## V₃Pd₂Pt (No. 123)
MACE-MPA-0 (machine-learned potential) results
VRH shear modulus G: 90.21 GPa
modulus of elasticity (Hill average): 234.6 GPa
C11: 360.4 GPa
C12: 95.47 GPa
C13: 134.6 GPa
C33: 312.7 GPa

## ZnInPTe (No. 160)
BLYP results
VRH shear modulus G: 23.80 GPa
modulus of elasticity (Hill average): 60.14 GPa
C11: 78.91 GPa
C12: 26.39 GPa
C13: 21.24 GPa
C33: 86.04 GPa